DFT results

Q: What does optB88-vdW give for Nb<sub>10</sub>AgAu (C2/m) (remark: doubtful: it includes the strain energy of another functional's geometry)?
A: The enthalpy of mixing ΔH<sub>mix</sub> from the Cmmm end members Nb<sub>5</sub>Ag and Nb<sub>5</sub>Au is -1.997 meV/atom.